Computed values

| compound | symmetry | functional | result |
|---|---|---|---|
| tetragonal BaHfV₂O₈ | I4̄, #82 | DFT (r2SCAN) | net spin moment 0.00 μ_B/atom |
| Y3Te4 | Pm-3m | r²SCAN+rVV10 | net spin moment 0.00 μ_B/atom |
| orthorhombic CaHSeI | Pnma, #62 | r²SCAN+rVV10 | atomic volume 28.4 Å^3/atom |
| Pa3HfCo4Sn4 | P-43m | DFT (r2SCAN) | ρph(300 K) along the best-conducting direction (r2SCAN) 106.83 μΩ cm; r2SCAN electrical resistivity anisotropy ratio (max/min) 1; Ziman resistivity ρe-ph at T = 77 K (r²SCAN) 20.15 μΩ cm; phonon-limited (1/ρ)(dρ/dT) at room temperature from r2SCAN 0.35 % per K; τ_Drude (300 K, r2SCAN) 10.6 fs; Drude plasma frequency calculated with r2SCAN 2.08 eV |
| tetragonal AgCd₂AlTe₄ | I4̄2m, #121 | r²SCAN+rVV10 | atomic volume 32.4 Å^3/atom |
| rhombohedral TlPt₂Se₃ | R3̄m, #166 | r²SCAN+rVV10 | lowest zone-centre optical mode frequency 47 cm^-1; highest Γ-point phonon frequency including LO–TO splitting 228 cm^-1 |
| K2Na2BaSb2 | R-3m | r²SCAN+rVV10 | net spin moment 0.00 μ_B/atom |
| hexagonal Hf₃Mo₃BeAs₂ | P6̄2m, #189 | DFT-PBEsol | atomic volume 15.9 Å^3/atom |